DFT results

formula, symmetry, system, theory, result
Hf1 O8 Si3, C2, uniaxially strained by -0.8% along [001], PET-OMAD-S (machine-learned potential), elastic strain energy 0.131 meV atom⁻¹; uniaxial normal stress (compression negative) -0.284 GPa
Al3 Ga1 In2 N6, P3m1, at 2.5 GPa, HSE06@PBE, calculated minimum direct energy gap 2.153 eV